Simulation summary

| Crystal | Space group | Theory | Result |
|---|---|---|---|
| Pt1 V1 | Pmma | DFT-r2SCAN | worst-axis resistivity scaling figure of merit ρ0 × λ 25.9 ×10⁻¹⁶ Ω m² |
| Na2HgThS4 | P2/m | r2SCAN shifted to the HSE06 gap | computed absorption threshold measured from the band-gap energy 0.75 eV; direct absorption edge (α = 10 μm⁻¹) 3.22 eV; 589 nm absorption coefficient due to k-conserving transitions 0.00 per μm; ideal solar cell efficiency η (thickness L = 0.5 μm, direct absorption) 7.8 % |
| C₁₅H₁₈N₂O₅ | P-1 | r2SCAN+rVV10 | number of electrons in occupied 2p states per N atom 3.7; centroid of the occupied N 2p PDOS (E_VBM = 0) -4.94 eV |
| As2 Hf2 Zr1 | P4/mbm | DFT-r2SCAN | enthalpy of formation -1.0 eV atom⁻¹ |